First-principles data

Crystal & Case & Method & Remark & Increase in I$_{IR}$ per cell, reported as one line of the same peak amplitude [km/mol] \\
\hline
α-cristobalite SiO2(101) with 4.9 single silanols per nm² & gain peak (mostly the O-H stretch of weakly hydrogen-bonded OH bonded to Si and Sn) in the infrared difference spectrum (after less before, reacting groups only, field normal to the surface, 20 cm-1 line width) of the step Sn-O-H* + HfCl4 → Sn-O-HfCl3* + HCl (earlier: SnCl4 binds at O-H and loses Cl as HCl, then H2O replaces the grafted group's Cl with OH, releasing HCl (three times)), 1.6 nm² cell & r2SCAN+rVV10 & not checked against measurements; the product may have lower forms & 2.5 \\
InGaZnO$_4$ (amorphous, surface OH: 6.9 nm⁻²) & gain peak (mostly the O-H stretch of hydrogen-bonded OH bonded to Si) in the infrared difference spectrum (after less before, reacting groups only, field normal to the surface, 20 cm-1 line width) of the step O-Si(SiCl3)Cl2* + H2O → O-Si(SiCl3)Cl(OH)* + HCl (earlier: Si2Cl6 binds at O-H and loses Cl as HCl; SiCl3 = trichlorosilyl), lateral cell size 1.2 nm² & r2SCAN+rVV10 & not checked against measurements; one small patch, and a learned potential made the glass; the product may have lower forms & 190 \\